DFT results

Task: estimate the DFT-PBEsol result for orthorhombic LuHf2In5 in Cmmm.
Answer: bulk modulus B 85 GPa

Q: What does DFT-PBEsol give for hexagonal Sc6PtSe2 in P-62m?
A: The bulk modulus B is 88 GPa.

Task: estimate the PET-MAD-S 1.6 (machine-learned potential) result for monoclinic Ba3SrAu4Sn4 in C2/m.
Answer: bulk modulus B 45 GPa

Task: estimate the MACE-MPA-0 (machine-learned potential) result for cubic BaSrMgIn in F-43m.
Answer: bulk modulus B 25 GPa

Task: estimate the SevenNet-l3i5 (machine-learned potential) result for Pd4Te in P-421c.
Answer: bulk modulus B 118 GPa

Task: estimate the PET-OMAD-S (machine-learned potential) result for monoclinic Ti8V4Pd3Au in Cm.
Answer: bulk modulus B 155 GPa

Q: What does PET-OMat-S (machine-learned potential) give for cubic Y6Al2C in Fm-3m?
A: The bulk modulus B is 57 GPa.

Task: estimate the MACE-MPA-0 (machine-learned potential) result for rhombohedral Hf7ZrV6Fe6W4 in R3m.
Answer: bulk modulus B 168 GPa

Q: What does PET-MAD-S 1.6 (machine-learned potential) give for monoclinic Ba3Ag3AuIn2 in Cm?
A: The bulk modulus B is 37 GPa.

Task: estimate the MACE-MPA-0 (machine-learned potential) result for monoclinic Ca2IrRhSi2 in P21/m.
Answer: bulk modulus B 80 GPa

Task: estimate the MACE-MPA-0+D3(BJ) (machine-learned potential) result for monoclinic Mg3HgO2S2 in C2.
Answer: bulk modulus B 78 GPa

Task: estimate the DFT-r2SCAN result for orthorhombic Mg2Hf2SbAs in Cmcm.
Answer: bulk modulus B 80 GPa

Task: estimate the PET-MAD-S 1.6 (machine-learned potential) result for cubic Cu3IrIn8 in Pm-3m.
Answer: bulk modulus B 76 GPa

Q: What does PBEsol+D3 give for tetragonal K2TeI4 in I4/mmm?
A: The bulk modulus B is 12 GPa.

Q: What does HSE12s give for tetragonal PtNi2Cu3Al6 in I4mm?
A: The bulk modulus B is 146 GPa.

Q: What does MEAM (force field) give for monoclinic VNi5 in C2/m?
A: The bulk modulus B is 193 GPa.

Task: estimate the DFT-PBEsol result for cubic MoNi5 in F-43m.
Answer: bulk modulus B 251 GPa

Task: estimate the r2SCAN+D3(BJ) result for monoclinic Sr3CaS2Cl4 in Pm.
Answer: bulk modulus B 22 GPa

Task: estimate the PET-OMAD-S (machine-learned potential) result for orthorhombic PdPtCuAl in Fmmm.
Answer: bulk modulus B 185 GPa

Task: estimate the SevenNet-0 (machine-learned potential) result for Zr2PdSi2 in Immm.
Answer: bulk modulus B 157 GPa

Q: What does PET-OMat-S (machine-learned potential) give for orthorhombic CaYZn4 in Immm?
A: The bulk modulus B is 51 GPa.

Task: estimate the DFT-PBEsol result for hexagonal ZrIrP in P-62m.
Answer: bulk modulus B 233 GPa

Task: estimate the DFT-r2SCAN result for tetragonal NbNiCuAl in I-4m2.
Answer: bulk modulus B 183 GPa

Task: estimate the DFT-PBEsol result for RbMnVBr6 in P312.
Answer: bulk modulus B 16 GPa

Q: What does rVV10 give for tetragonal Ni5AlSe2 in I4/mmm?
A: The bulk modulus B is 61 GPa.

Q: What does HSEsol give for cubic SrPd4In in F-43m?
A: The bulk modulus B is 115 GPa.

Task: estimate the MACE-MPA-0 (machine-learned potential) result for tetragonal MgScTi4Co6 in I4/mmm.
Answer: bulk modulus B 138 GPa

Task: estimate the DFT-PBEsol result for rhombohedral Cs4STe in R-3m (remark: doubtful: it relaxed to a cell whose proportions differ from the given one's by over 8%).
Answer: bulk modulus B 13 GPa

Q: What does DFT-PBEsol give for CaAg4Zn2 in I4/mmm?
A: The bulk modulus B is 85 GPa.

Task: estimate the DFT-PBEsol result for Ta2Ru in Fmmm.
Answer: bulk modulus B 255 GPa

Q: What does DFT-PBEsol give for Pd5S2 in C2/c?
A: The bulk modulus B is 159 GPa.

Q: What does DFT-PBEsol give for rhombohedral Mg2InN in R-3m?
A: The bulk modulus B is 65 GPa.